Calculated properties

| Formula | Space group | Method | Result |
|---|---|---|---|
| AgBiAsI | R3m | MACE-MPA-0+D3(BJ) (machine-learned potential) | elastic stiffness c44 7.93 GPa; Hill-averaged Poisson ratio 0.398; polycrystalline P-wave velocity 2.545 km/s; polycrystalline transverse sound velocity 1.046 km/s; Debye temperature from elastic constants 116.5 K |
| Sn3Si3CGe5 | P3m1 | PET-OMat-S (machine-learned potential) | elastic stiffness c44 35.24 GPa |
| Ag₂TaNbO₆ | R-3 | MACE-MPA-0 (machine-learned potential) | elastic stiffness c44 66.89 GPa; Hill-averaged Poisson ratio 0.314; polycrystalline P-wave velocity 5.765 km/s; polycrystalline transverse sound velocity 3.003 km/s; Debye temperature from elastic constants 430.3 K |
| Cu₂InAlO₄ | P-3m1 | MACE-MPA-0 (machine-learned potential) | elastic stiffness c44 23.80 GPa |